Computed values

chalcopyrite As2SnZn [I-42d, #122] (-2.4% uniaxial strain parallel to [001]) was studied in hybrid DFT (HSE06), where its wavenumber of the lowest-lying optical phonon at the Brillouin zone centre (negative if imaginary) equals 65.31 cm⁻¹.
Within r²SCAN+rVV10, Bi2Pb2STe4 [R3m, #160] is found to have a wavenumber of the lowest-lying optical phonon at the Brillouin zone centre (negative if imaginary) of 19.59 cm⁻¹.